Simulation summary

| formula | case | method | remark | result |
|---|---|---|---|---|
| amorphous In-Ga-Zn oxide (In:Ga:Zn = 2:1:3) | In atom (bonded to 6 O; 3.71 Å from the defect) at an O vacancy (charge +2; the missing O was bonded to 2 Ga and 2 Zn; nearest metals Ga at 1.9 Å, Zn at 2.4 Å, Ga at 2.4 Å, Zn at 2.5 Å and Zn at 3.6 Å) | r²SCAN | not checked against measurements; a learned potential made the glass; includes a lasting rearrangement of the glass; without the cell's charged background, about 0.2 eV higher per unit of positive charge; with the core hole its sign may differ | initial-state contribution to the In 1s binding energy shift from the average over In atoms in the defect-free film 0.44 eV; change in the atom's initial-state In 1s binding energy on introducing the defect 0.21 eV |
| amorphous phase of In-Ga-Zn-O with 1:1:2 cation stoichiometry | In atom (with a share of the trapped electrons; neighbours O at 2.12, 2.16, 2.30 and 2.32 Å; nearest metal Ga at 2.66 Å; 1.63 Å from the defect) at an O vacancy holding one H (charge -1; as H on metal; the missing O was bonded to 1 In, 1 Ga and 2 Zn; nearest metals In at 1.6 Å, Ga at 1.6 Å, Zn at 2.5 Å, Ga at 2.9 Å and Zn at 2.9 Å) | r²SCAN | not checked against measurements; a learned potential made the glass; metals trap two of the electrons, and in HSE06 such forms are almost never as stable as charge +1; without the cell's charged background, about 0.2 eV higher per unit of positive charge; with the core hole its sign may differ | initial-state contribution to the In 1s binding energy shift from the average over In atoms in the defect-free film 0.01 eV; change in the atom's initial-state In 1s binding energy on introducing the defect 0.05 eV |
| amorphous phase of In-Ga-Zn-O with 5:1:6 cation stoichiometry | In atom (with a share of the trapped electrons; neighbours O at 2.11, 2.12 and 2.23 Å; H at 1.80 Å; nearest metal In at 2.99 Å; 1.53 Å from the defect) at an O vacancy holding one H (charge -1; as H on metal; the missing O was bonded to 4 In; nearest metals In at 1.5 Å, In at 2.1 Å, In at 2.2 Å, In at 2.5 Å and Zn at 3.7 Å) | r²SCAN | not checked against measurements; a learned potential made the glass; it may ionize in a larger cell; metals trap two of the electrons, and in HSE06 such forms are almost never as stable as charge +1; without the cell's charged background, about 0.2 eV higher per unit of positive charge; with the core hole its sign may differ | initial-state contribution to the In 1s binding energy shift from the average over In atoms in the defect-free film 0.21 eV; change in the atom's initial-state In 1s binding energy on introducing the defect 0.19 eV |
| amorphous indium gallium oxide with an atomic In:Ga ratio of 1:2 | In atom (bonded to 5 O; 3.56 Å from the defect) at an O vacancy with two H 3.5 and 4.1 Å away (charge 0; as two H on metals; the missing O was bonded to 1 In and 2 Ga; the metals nearest to the vacant site are Ga at 2.0 Å, In at 2.0 Å, Ga at 2.3 Å, In at 3.0 Å and In at 3.5 Å) | r²SCAN | not checked against measurements; a learned potential made the glass; with the core hole its sign may differ | initial-state contribution to the In 1s binding energy shift from the average over In atoms in the defect-free film 0.03 eV; change in the atom's initial-state In 1s binding energy on introducing the defect -0.11 eV |
| amorphous indium zinc oxide with an atomic In:Zn ratio of 2:1 | In atom (bonded to 5 O; 3.85 Å from the defect) at interstitial H (charge +1; as a hydroxyl; nearest metals In at 2.6 Å, In at 2.6 Å, In at 2.6 Å, In at 2.7 Å and Zn at 2.8 Å) | r²SCAN | not checked against measurements; a learned potential made the glass; includes a lasting rearrangement of the glass; without the cell's charged background, about 0.2 eV higher per unit of positive charge; with the core hole its sign may differ | initial-state contribution to the In 1s binding energy shift from the average over In atoms in the defect-free film 0.31 eV; change in the atom's initial-state In 1s binding energy on introducing the defect -0.10 eV |
| amorphous phase of In-Ga-Zn-O with 3:1:1 cation stoichiometry | In atom (bonded to 5 O; 2.70 Å from the defect) at an O vacancy holding one H (charge +1; as H on metal; the missing O was bonded to 3 In and 1 Zn; nearest metals In at 2.1 Å, In at 2.2 Å, Zn at 2.6 Å, In at 2.7 Å and Zn at 2.9 Å) | r²SCAN | not checked against measurements; a learned potential made the glass; without the cell's charged background, about 0.2 eV higher per unit of positive charge; with the core hole its sign may differ | initial-state contribution to the In 1s binding energy shift from the average over In atoms in the defect-free film 0.41 eV; change in the atom's initial-state In 1s binding energy on introducing the defect 0.09 eV |
| amorphous indium zinc oxide with an atomic In:Zn ratio of 1:2 | In atom (bonded to 5 O; to 4 O without the defect; 3.22 Å from the defect) at an O vacancy (charge +2; the missing O was bonded to 1 In and 3 Zn; nearest metals Zn at 1.6 Å, Zn at 2.2 Å, Zn at 2.2 Å, In at 3.2 Å and In at 3.3 Å) | r²SCAN | not checked against measurements; a learned potential made the glass; includes a lasting rearrangement of the glass; without the cell's charged background, about 0.2 eV higher per unit of positive charge; with the core hole its sign may differ | initial-state contribution to the In 1s binding energy shift from the average over In atoms in the defect-free film 0.23 eV; change in the atom's initial-state In 1s binding energy on introducing the defect -0.17 eV |
| amorphous phase of In-Ga-Zn-O with 3:2:1 cation stoichiometry | In atom (bonded to 6 O; 3.02 Å from the defect) at interstitial H (charge -1; as a hydroxyl; nearest metals Ga at 2.3 Å, In at 2.5 Å, Ga at 2.5 Å, In at 2.6 Å and In at 2.9 Å) | r²SCAN | not checked against measurements; a learned potential made the glass; metals trap two of the electrons, and in HSE06 such forms are almost never as stable as charge +1; includes a lasting rearrangement of the glass; without the cell's charged background, about 0.2 eV higher per unit of positive charge; with the core hole its sign may differ | initial-state contribution to the In 1s binding energy shift from the average over In atoms in the defect-free film -0.09 eV; change in the atom's initial-state In 1s binding energy on introducing the defect 0.16 eV |
| amorphous indium gallium oxide with an atomic In:Ga ratio of 3:1 | In atom (bonded to 5 O; to 6 O without the defect; 2.51 Å from the defect) at an O vacancy holding two H (charge +2; as one H on metal and a hydroxyl; the missing O was bonded to 4 In; nearest metals In at 2.2 Å, In at 2.2 Å, In at 2.2 Å, In at 2.7 Å and In at 3.8 Å) | r²SCAN | not checked against measurements; a learned potential made the glass; without the cell's charged background, about 0.2 eV higher per unit of positive charge; with the core hole its sign may differ | initial-state contribution to the In 1s binding energy shift from the average over In atoms in the defect-free film 0.70 eV; change in the atom's initial-state In 1s binding energy on introducing the defect 0.31 eV |
| low-density amorphous InGaZnO4 (5.53 g/cm³) | In atom (bonded to 6 O; 3.41 Å from the defect) at an O vacancy with one H 2.7 Å away (charge -1; as H on metal; the missing O was bonded to 1 Ga and 2 Zn; the metals nearest to the vacant site are Ga at 1.4 Å, Zn at 1.8 Å, Ga at 2.9 Å, Zn at 3.4 Å and Ga at 3.7 Å) | r²SCAN | not checked against measurements; a learned potential made the glass; metals trap two of the electrons, and in HSE06 such forms are almost never as stable as charge +1; without the cell's charged background, about 0.2 eV higher per unit of positive charge; with the core hole its sign may differ | initial-state contribution to the In 1s binding energy shift from the average over In atoms in the defect-free film -0.11 eV; change in the atom's initial-state In 1s binding energy on introducing the defect -0.41 eV |
| amorphous phase of In-Ga-Zn-O with 1:2:1 cation stoichiometry | In atom (bonded to 6 O; to 5 O without the defect; 3.86 Å from the defect) at interstitial H (charge -1; as a hydroxyl; nearest metals Ga at 2.4 Å, Ga at 2.5 Å, In at 3.1 Å, Ga at 3.3 Å and Ga at 3.3 Å) | r²SCAN | not checked against measurements; a learned potential made the glass; metals trap two of the electrons, and in HSE06 such forms are almost never as stable as charge +1; includes a lasting rearrangement of the glass; without the cell's charged background, about 0.2 eV higher per unit of positive charge; with the core hole its sign may differ | initial-state contribution to the In 1s binding energy shift from the average over In atoms in the defect-free film -0.25 eV; change in the atom's initial-state In 1s binding energy on introducing the defect -0.39 eV |
| amorphous phase of In-Ga-Zn-O with 3:1:2 cation stoichiometry | In atom (with a share of the trapped electrons; neighbours O at 2.17, 2.26, 2.30 and 2.36 Å; nearest metal Zn at 2.75 Å; 2.96 Å from the defect) at interstitial H (charge -1; as a hydroxyl; nearest metals In at 2.5 Å, In at 2.6 Å, Zn at 2.6 Å, Zn at 2.7 Å and Zn at 2.7 Å) | r²SCAN | not checked against measurements; a learned potential made the glass; metals trap two of the electrons, and in HSE06 such forms are almost never as stable as charge +1; includes a lasting rearrangement of the glass; without the cell's charged background, about 0.2 eV higher per unit of positive charge; with the core hole its sign may differ | initial-state contribution to the In 1s binding energy shift from the average over In atoms in the defect-free film 0.30 eV; change in the atom's initial-state In 1s binding energy on introducing the defect 0.08 eV |
| amorphous phase of In-Ga-Zn-O with 2:3:1 cation stoichiometry | In atom (bonded to 4 O; to 5 O without the defect; 2.25 Å from the defect) at an O vacancy (charge +2; the missing O was bonded to 4 In; nearest metals In at 2.0 Å, In at 2.3 Å, In at 2.3 Å, In at 2.4 Å and Ga at 3.8 Å) | r²SCAN | not checked against measurements; a learned potential made the glass; includes a lasting rearrangement of the glass; without the cell's charged background, about 0.2 eV higher per unit of positive charge; with the core hole its sign may differ | initial-state contribution to the In 1s binding energy shift from the average over In atoms in the defect-free film 0.74 eV; change in the atom's initial-state In 1s binding energy on introducing the defect 0.43 eV |
| amorphous In2O3 | In atom (neighbours O at 2.07, 2.18, 2.18, 2.29 and 2.31 Å; H at 1.91 Å; nearest metal In at 3.16 Å; 1.91 Å from the defect) at an O vacancy holding two H (charge 0; as two H on metals; the missing O was bonded to 4 In; nearest metals In at 2.1 Å, In at 2.2 Å, In at 2.4 Å, In at 2.9 Å and In at 3.9 Å) | r²SCAN | not checked against measurements; a learned potential made the glass; with the core hole its sign may differ | initial-state contribution to the In 1s binding energy shift from the average over In atoms in the defect-free film 0.02 eV; change in the atom's initial-state In 1s binding energy on introducing the defect -0.25 eV |
| amorphous In-Ga-Zn oxide (In:Ga:Zn = 2:1:1) | In atom (bonded to 6 O; 3.62 Å from the defect) at interstitial H (charge -1; as H on metal; nearest metals In at 1.8 Å, In at 2.1 Å, In at 2.8 Å, Ga at 3.1 Å and In at 3.2 Å) | r²SCAN | not checked against measurements; a learned potential made the glass; usually not the lowest form at this charge; without the cell's charged background, about 0.2 eV higher per unit of positive charge; with the core hole its sign may differ | initial-state contribution to the In 1s binding energy shift from the average over In atoms in the defect-free film -0.10 eV; change in the atom's initial-state In 1s binding energy on introducing the defect 0.14 eV |
| amorphous indium gallium oxide with an atomic In:Ga ratio of 1:5 | In atom (bonded to 4 O; to 5 O without the defect; 3.84 Å from the defect) at an O vacancy with two H 3.9 and 4.1 Å away (charge 0; as two H on metals; the missing O was bonded to 3 Ga; the metals nearest to the vacant site are Ga at 2.1 Å, Ga at 2.1 Å, Ga at 2.8 Å, Ga at 2.9 Å and Ga at 2.9 Å) | r²SCAN | not checked against measurements; a learned potential made the glass; includes a lasting rearrangement of the glass; with the core hole its sign may differ | initial-state contribution to the In 1s binding energy shift from the average over In atoms in the defect-free film 0.17 eV; change in the atom's initial-state In 1s binding energy on introducing the defect -0.34 eV |
| amorphous indium zinc oxide with an atomic In:Zn ratio of 1:5 | In atom (bonded to 5 O; to 6 O without the defect; 2.50 Å from the defect) at an O vacancy holding one H (charge +1; as H on metal; the missing O was bonded to 2 In and 1 Zn; nearest metals Zn at 2.0 Å, In at 2.1 Å, In at 2.5 Å, Zn at 2.8 Å and Zn at 3.2 Å) | r²SCAN | not checked against measurements; a learned potential made the glass; without the cell's charged background, about 0.2 eV higher per unit of positive charge; with the core hole its sign may differ | initial-state contribution to the In 1s binding energy shift from the average over In atoms in the defect-free film 0.06 eV; change in the atom's initial-state In 1s binding energy on introducing the defect 0.46 eV |
| amorphous indium gallium oxide with an atomic In:Ga ratio of 2:1 | In atom (neighbours O at 2.06, 2.13, 2.13, 2.18, 2.22 and 2.30 Å; nearest metal In at 3.16 Å), defect-free, quenched sample 7 | r²SCAN | not checked against measurements; a learned potential made the glass | initial-state contribution to the In 1s binding energy shift from the average over In atoms in the defect-free film -0.30 eV |
| amorphous indium zinc oxide with an atomic In:Zn ratio of 1:1 | In atom (bonded to 5 O; 2.90 Å from the defect) at interstitial H (charge -1; as a hydroxyl; nearest metals In at 2.6 Å, Zn at 2.6 Å, In at 2.6 Å, In at 2.9 Å and Zn at 2.9 Å) | r²SCAN | not checked against measurements; a learned potential made the glass; metals trap two of the electrons, and in HSE06 such forms are almost never as stable as charge +1; includes a lasting rearrangement of the glass; without the cell's charged background, about 0.2 eV higher per unit of positive charge; with the core hole its sign may differ | initial-state contribution to the In 1s binding energy shift from the average over In atoms in the defect-free film 0.03 eV; change in the atom's initial-state In 1s binding energy on introducing the defect 0.17 eV |
| amorphous indium gallium oxide with an atomic In:Ga ratio of 1:1 | In atom (bonded to 5 O; to 4 O without the defect; 2.58 Å from the defect) at interstitial H (charge -1; as a hydroxyl; nearest metals Ga at 2.3 Å, Ga at 2.5 Å, In at 2.6 Å, Ga at 2.6 Å and In at 2.9 Å) | r²SCAN | not checked against measurements; a learned potential made the glass; metals trap two of the electrons, and in HSE06 such forms are almost never as stable as charge +1; includes a lasting rearrangement of the glass; without the cell's charged background, about 0.2 eV higher per unit of positive charge; with the core hole its sign may differ | initial-state contribution to the In 1s binding energy shift from the average over In atoms in the defect-free film 0.17 eV; change in the atom's initial-state In 1s binding energy on introducing the defect -0.57 eV |
| amorphous indium zinc oxide with an atomic In:Zn ratio of 5:1 | In atom (with a share of the trapped electrons; neighbours O at 2.06, 2.22, 2.23 and 2.37 Å; nearest metal In at 2.93 Å; 1.95 Å from the defect) at an O vacancy holding one H (charge -1; as H on metal; the missing O was bonded to 3 In; nearest metals In at 1.7 Å, In at 1.9 Å, In at 2.3 Å, Zn at 3.0 Å and In at 3.8 Å) | r²SCAN | not checked against measurements; a learned potential made the glass; it may ionize in a larger cell; metals trap two of the electrons, and in HSE06 such forms are almost never as stable as charge +1; without the cell's charged background, about 0.2 eV higher per unit of positive charge; with the core hole its sign may differ | initial-state contribution to the In 1s binding energy shift from the average over In atoms in the defect-free film 0.20 eV; change in the atom's initial-state In 1s binding energy on introducing the defect 0.21 eV |
| amorphous phase of In-Ga-Zn-O with 2:1:2 cation stoichiometry | In atom (bonded to 5 O; 3.11 Å from the defect) at an O vacancy holding one H (charge +1; as H on metal; the missing O was bonded to 2 Ga and 1 Zn; nearest metals Ga at 1.7 Å, Zn at 2.1 Å, Ga at 2.8 Å, Zn at 2.9 Å and In at 3.4 Å) | r²SCAN | not checked against measurements; a learned potential made the glass; includes a lasting rearrangement of the glass; without the cell's charged background, about 0.2 eV higher per unit of positive charge; with the core hole its sign may differ | initial-state contribution to the In 1s binding energy shift from the average over In atoms in the defect-free film 0.20 eV; change in the atom's initial-state In 1s binding energy on introducing the defect -0.04 eV |
| amorphous phase of In-Ga-Zn-O with 1:4:1 cation stoichiometry | In atom (bonded to 5 O; 2.68 Å from the defect) at interstitial H (charge +1; as a hydroxyl; nearest metals Zn at 2.4 Å, In at 2.7 Å, In at 2.8 Å, Zn at 2.9 Å and Ga at 3.2 Å) | r²SCAN | not checked against measurements; a learned potential made the glass; without the cell's charged background, about 0.2 eV higher per unit of positive charge; with the core hole its sign may differ | initial-state contribution to the In 1s binding energy shift from the average over In atoms in the defect-free film 0.03 eV; change in the atom's initial-state In 1s binding energy on introducing the defect 0.35 eV |
| amorphous In-Ga-Zn oxide (In:Ga:Zn = 4:1:1) | In atom (bonded to 6 O; 2.99 Å from the defect) at interstitial H (charge -1; as a hydroxyl; nearest metals In at 2.5 Å, In at 2.5 Å, Zn at 2.5 Å, In at 2.8 Å and In at 3.0 Å) | r²SCAN | not checked against measurements; a learned potential made the glass; metals trap two of the electrons, and in HSE06 such forms are almost never as stable as charge +1; includes a lasting rearrangement of the glass; without the cell's charged background, about 0.2 eV higher per unit of positive charge; with the core hole its sign may differ | initial-state contribution to the In 1s binding energy shift from the average over In atoms in the defect-free film -0.32 eV; change in the atom's initial-state In 1s binding energy on introducing the defect 0.27 eV |
| amorphous In-Ga-Zn oxide (In:Ga:Zn = 2:2:1) | In atom (bonded to 5 O; 3.20 Å from the defect) at interstitial H (charge +1; as a hydroxyl; nearest metals In at 2.7 Å, Zn at 2.9 Å, In at 3.0 Å, Zn at 3.0 Å and In at 3.0 Å) | r²SCAN | not checked against measurements; a learned potential made the glass; includes a lasting rearrangement of the glass; without the cell's charged background, about 0.2 eV higher per unit of positive charge; with the core hole its sign may differ | initial-state contribution to the In 1s binding energy shift from the average over In atoms in the defect-free film -0.19 eV; change in the atom's initial-state In 1s binding energy on introducing the defect -0.09 eV |